Computed values

We ran PBEsol on a (110) slab of cubic Ag1 Mg2 Ni1 (Fm-3m) (11.1 Å thick layer) and found that its density of states within about 0.2 eV of the Fermi level is 0.447 states/eV per atom.

We ran PBEsol on a (100) slab of tetragonal Ag1 Mg1 Sn2 Sr1 (I-4m2) (6.9 Å thick layer) and found that its density of states within about 0.2 eV of the Fermi level is 0.474 states/eV per atom.